Calculated properties

Measurements on MnSO4 (Cmcm) find an ordered moment of 4.8 μB (orthorhombic, for Mn, 4.2 K). With B3LYP, we obtain for MnSO4 [Cmcm] a μ_spin(Mn) of 4.23 μB.

With PBE+D3, we obtain for Heusler Ru2MnGa a μ_spin(Mn) of 2.49 μB.